| compound | case | functional | remark | quadrupole coupling C_Q of ¹¹⁵In [MHz] | field-gradient asymmetry η |
|---|---|---|---|---|---|
| InGaZnO<sub>4</sub> (amorphous, quench rate = 3 K/ps) | In atom (bonded to 5 O; 3.61 Å from the defect) at an O vacancy holding one H (charge -1; as H on metal; the missing O was bonded to 1 In, 1 Ga and 1 Zn; nearest metals In at 1.7 Å, Ga at 1.8 Å, Zn at 2.1 Å, Zn at 2.8 Å and Ga at 3.1 Å) | DFT-r2SCAN | such values missed their lab check, which had only other elements; a learned potential made the glass; metals trap two of the electrons, and in HSE06 such forms are almost never as stable as charge +1 | 418 | 0.23 |